compound  space group  case  method  remark  result  experiment
ordered Mg0.25Cd0.5Zn0.25Se  P3m1  -  LDA  -  V/N 25.1 Å³/atom  -
YSc2AlN4  I-4m2  -  PBE  doubtful: it includes the strain energy of another functional's geometry  formation energy -1.48 eV atom⁻¹  -
ordered Hf0.75Zr0.25O2  Pmm2  -  PBE  doubtful: it includes the strain energy of another functional's geometry  formation energy -3.49 eV atom⁻¹  -
HfNb2N3  P-3m1  -  PBE+rVV10L  doubtful: it includes the strain energy of another functional's geometry  formation energy -1.36 eV atom⁻¹  -
Nb3V3C4  P4mm  P = 2.5 GPa  SCAN  -  net magnetic moment μ 0.20 Bohr magnetons per atom  -
rock-salt TiN  -  -  PBEsol  -  crystal density 5.531 g/cm3; average distance from each atom to its closest neighbor 2.102 Å; lattice constant a 4.204 Å; average of the 6 shortest interatomic distances from the Ti site 2.102 Å  density 5.432 g/cm³ (B1, calculated from lattice constant), a = 4.246 Å (fcc)
PtNiSi2  Pmc2_1  P = 10 GPa  r2SCAN  -  DOS within ~0.2 eV of EF 0.204 states/eV per atom  -
ordered ZnS0.625Se0.375  P3m1  -  PBEsol  -  V/N 20.4 Å³/atom  -
Al3PAsSb  P3m1  uniaxially strained by -2% along [11-20]  GW (G₀W₀@PBE)  -  calculated band-gap energy 0.84 eV  -
Sc2Cd3SnO8  Cm  +3% uniaxial strain along [001], other dimensions held  r2SCAN  -  orientationally averaged effective hole mass (harmonic average) 4.089 m_0; uniaxial normal stress (compression negative) 5.471 GPa  -
ordered Sn0.5Ge0.25Si0.25  P-4m2  P = 1.5 GPa  PBEsol  -  lattice constant a 4.246 Å; c 5.988 Å; crystal density 5.201 g/cm3; average distance from each atom to its closest neighbor 2.590 Å; shortest Sn–neighbor distance in the first coordination shell 2.583 Å; longest Sn bond length in the first coordination shell 2.613 Å  -
Si3C  R3m  -  r2SCAN  -  DOS within ~0.2 eV of EF 0.155 states/eV per atom; mean carrier speed at the Fermi energy 6.408 10⁵ m/s  -